Formula	Space group	System	Functional	Remark	Result
InAlO3	R32, #155	Sn_In, dopant: Sn, 25%	TASK	doubtful: the moment doesn't fit the electron count, so bands are partly filled on this k-mesh	total spin magnetic moment of the cell 0.875 μB; maximum spin magnetic moment on a single atom 0.310 μB
Si2GeN4	P1, #1	Vac_Si× (site 8 of 8), 28-site supercell	r2SCAN+rVV10	-	total spin magnetic moment of the cell 4 μB; maximum spin magnetic moment on a single atom 0.649 μB
ordered Hf0.5Zr0.5O2	Pc, #7	Vac_Hf×, 24-site supercell	LAK	-	total spin magnetic moment of the cell 4 μB; maximum spin magnetic moment on a single atom 0.712 μB
Zn2TiO4	P4322	neutral Ti vacancy, 28-atom cell	GGA-PBEsol	-	total spin magnetic moment of the cell 3.999 μB; maximum spin magnetic moment on a single atom 0.581 μB
rutile MgF2	P42/mnm	Au substituting for Mg, under +1.5% of biaxial strain in the (001) plane, 1 in 8	GGA-PBE	-	total spin magnetic moment of the cell 1 μB; maximum spin magnetic moment on a single atom 0.646 μB
MnS	R-3m, #166	P_S, 1-in-14 replacement	PBEsol+U	doubtful	total spin magnetic moment of the cell 0.002 μB; maximum spin magnetic moment on a single atom 4.406 μB
HfPN3	Amm2, #38	Ge_P, 1-in-6 replacement	HSE06 hybrid DFT	doubtful	total spin magnetic moment of the cell 0.000 μB; maximum spin magnetic moment on a single atom 0.000 μB
ferroelectric LiTaO3	R3c	Mn substituting for Li, 1 in 8	optB88-vdW	doubtful: the moment doesn't fit the electron count, so bands are partly filled on this k-mesh	total spin magnetic moment of the cell 4.884 μB; maximum spin magnetic moment on a single atom 4.455 μB
MgZnSiO4	Imma	B substituting for Si, 1 in 8	r2SCAN meta-GGA	-	total spin magnetic moment of the cell 1 μB; maximum spin magnetic moment on a single atom 0.101 μB
ordered W0.5Mo0.5SSe	Cm, #8	S_W×, 36-site supercell	r2SCAN+D3(BJ)	doubtful: the moment doesn't fit the electron count, so bands are partly filled on this k-mesh	total spin magnetic moment of the cell 0.667 μB; maximum spin magnetic moment on a single atom 0.095 μB
RhPt	R-3m	Ni substituting for Pt, 12.5% Ni	r2SCAN meta-GGA	doubtful	total spin magnetic moment of the cell 3.785 μB; maximum spin magnetic moment on a single atom 1.129 μB
KLaTi2O6	P4/mmm, #123	Vac_Ti×, 40-site supercell	DFT-LDA	doubtful: the moment doesn't fit the electron count, so bands are partly filled on this k-mesh	total spin magnetic moment of the cell 2.659 μB; maximum spin magnetic moment on a single atom 0.354 μB
ordered Hf0.5Zr0.5SiO4	I-4m2, #119	Vac_Si× (site 2 of 2), 36-site supercell	GGA-PBE	-	total spin magnetic moment of the cell 4 μB
ordered MnS0.5Se0.5	R-3m, #166	Vac_Se×, 28-site supercell	LAK	-	total spin magnetic moment of the cell 0.007 μB; maximum spin magnetic moment on a single atom 4.279 μB
In3Ga2AlN6	Cm, #8	Cd_In (site 1 of 3), 1-in-9 replacement	GGA-PBEsol	doubtful: the moment doesn't fit the electron count, so bands are partly filled on this k-mesh	total spin magnetic moment of the cell 0.719 μB; maximum spin magnetic moment on a single atom 0.109 μB
LiAgTaNbO6	C2	neutral Nb interstitial, 30-atom cell	DFT-LDA	-	total spin magnetic moment of the cell 0.974 μB; maximum spin magnetic moment on a single atom 0.359 μB
HfZrN2I2	R3m	neutral N vacancy (next to 1 Hf and 3 Zr), 24-atom cell	PBE+D3(BJ)	doubtful: the moment doesn't fit the electron count, so bands are partly filled on this k-mesh	total spin magnetic moment of the cell 0.552 μB; maximum spin magnetic moment on a single atom 0.061 μB
Sr2TiMnO6	Fm-3m, #225	F_O, 1-in-24 replacement	DFT-LDA	not the ground state	total spin magnetic moment of the cell 11 μB; maximum spin magnetic moment on a single atom 2.387 μB
Sc2YInAl2N6	P1, #1	Vac_Sc× (site 2 of 2), 36-site supercell	r2SCAN+D3(BJ)	-	total spin magnetic moment of the cell 3 μB; maximum spin magnetic moment on a single atom 0.578 μB
LiCrO2	C2/m, #12	Vac_O×, 32-site supercell	WC	-	total spin magnetic moment of the cell 0.000 μB; maximum spin magnetic moment on a single atom 2.907 μB
ordered WS0.5Se1.5	P-3m1, #164	W_Se× (site 1 of 3), 36-site supercell	rev-vdW-DF2	doubtful	total spin magnetic moment of the cell 2 μB
K2NaCl3	P-3m1, #164	H_i×, 24-site supercell	GGA-PBE	-	total spin magnetic moment of the cell 1 μB
AlN	-	C_N, doped at 1 in 18, biaxially strained by +0.75% in the (0001) plane	HSE06@PBE	doubtful	total spin magnetic moment of the cell 1 μB
HfSSe	-	neutral Se vacancy (site 1 of 3) in a sheet, 27-atom cell	DFT-LDA	doubtful	total spin magnetic moment of the cell 0.000 μB
ordered Sc0.625Al0.375N	C2/m, #12	Vac_Al× (site 2 of 2), 32-site supercell	r2SCAN meta-GGA	doubtful: the moment doesn't fit the electron count, so bands are partly filled on this k-mesh	total spin magnetic moment of the cell 1.699 μB; maximum spin magnetic moment on a single atom 0.231 μB
BiSbSeTe2	Cm, #8	Vac_Sb× (site 1 of 2), 30-site supercell	r2SCAN+D3(BJ)	doubtful: the moment doesn't fit the electron count, so bands are partly filled on this k-mesh	total spin magnetic moment of the cell 1.445 μB; maximum spin magnetic moment on a single atom 0.129 μB
Cd6SSe5	R3, #146	Cu_Cd (site 1 of 4), 1-in-12 replacement	r2SCAN meta-GGA	doubtful: the moment doesn't fit the electron count, so bands are partly filled on this k-mesh	total spin magnetic moment of the cell 0.552 μB; maximum spin magnetic moment on a single atom 0.212 μB
Li3OCl	Pm-3m, #221	Vac_Cl×, 40-site supercell	r2SCAN meta-GGA	-	total spin magnetic moment of the cell 1 μB; maximum spin magnetic moment on a single atom 0.016 μB
zinc-blende Si0.5Ge0.5	-	F_i×, 32-site supercell	HSE06 hybrid DFT	doubtful	total spin magnetic moment of the cell 0.496 μB; maximum spin magnetic moment on a single atom 0.075 μB
YAl3O6	R3, #146	Vac_Y×, 40-site supercell	revPBE	-	total spin magnetic moment of the cell 3 μB; maximum spin magnetic moment on a single atom 0.512 μB
tetragonal PbTiO3	-	Nb_Ti, doped at 1 in 8, biaxially strained by +2% in the (001) plane	r2SCAN meta-GGA	doubtful	total spin magnetic moment of the cell 0.056 μB; maximum spin magnetic moment on a single atom 0.005 μB
2H-WSe2	P6_3/mmc, #194	Bi_W, 1-in-8 replacement	PBEsol+U	doubtful	total spin magnetic moment of the cell 0.002 μB; maximum spin magnetic moment on a single atom 0.000 μB